Computed values

ErSeI (space group Pmmn), sheet, 1 layer
functional: rVV10
remark: not the ground state
E_vac − EF: 6.25 eV

CeC3O6H3 (space group #160), neutral interstitial C, supercell of 26 atoms
functional: DFT-PBEsol
remark: doubtful
net spin magnetic moment per cell: 0.000 μB
DOS spin polarization near EF: 56.49 %

V2W5C2N5 (space group #156), Ti incorporated on the W sublattice (site 3 of 5), 20% Ti substitution
functional: DFT (r2SCAN)
average DOS within approximately ±0.4 eV of the Fermi level: 0.431 states/eV per atom

Cs2AgVS4 (space group #70), Sn incorporated on the vanadium sublattice, 1 of 4 replaced
functional: MACE-MPA-0 (machine-learned potential)
ΔE_sub: 2.53 eV

Sn2WMo2S10 (space group #1), neutral S vacancy defect (site 3 of 6), supercell of 30 atoms
functional: rVV10
calculated energy separation between the highest filled and lowest empty states: 0.000 eV

BaSr2Cu (space group #160), La incorporated on the Sr sublattice (site 2 of 2), 1 of 14 replaced
functional: hybrid DFT (HSE06)
ΔE_sub: 0.22 eV

Nb6PtGe (space group #200), neutral Pt vacancy defect, supercell of 32 atoms
functional: DFT-PBEsol
average DOS within approximately ±0.4 eV of the Fermi level: 1.145 states/eV per atom

Cr2AlB2 (space group Cmmm), (100) surface, 4.4 Å film
functional: DFT-PBEsol
magnetic moment: 0.45 Bohr magnetons per atom

Cs2SrMnBr6 (space group #164), neutral interstitial Sr, supercell of 30 atoms
functional: DFT-PBEsol
calculated largest spacing between adjacent energy levels near the Fermi level: 0.806 eV
calculated energy separation between the highest filled and lowest empty states: 0.015 eV

ZrSb (space group Cmcm)
functional: DFT-PBEsol
E_f: -0.78 eV per atom

In2SSeTe (space group Cm), sheet, 2 layers
functional: DFT (LDA)
remark: doubtful
E_vac − EF: 5.26 eV

D022 VAl3, W incorporated on the Al sublattice (site 2 of 2), 3.7% W substitution
functional: DFT-PBEsol
average DOS within approximately ±0.4 eV of the Fermi level: 0.459 states/eV per atom